Si₂CGe (No. 31), point defect P(C), 12.5% P substitution
functional: DFT-PBEsol
density of states within about 0.4 eV of the Fermi level: 0.130 states/eV per atom